According to band alignment (HSE06, as a correction to r2SCAN+rVV10), a (110)-oriented surface of titanium dioxide (I-42d, tetragonal) (against: Si) has a HSE06 conduction band offset relative to silicon of 1.45 eV, a HSE06 hole injection barrier from silicon of 2.46 eV and a HSE06 limiting injection barrier from Si of 1.45 eV.